* defect chalcopyrite mercury selenogallate, (001) in-plane biaxial strain of -2%: DFT-PBEsol me* 0.10 m_0
* Al4P3As (space group I-42m, no. 121): rSCAN me* 0.31 m_0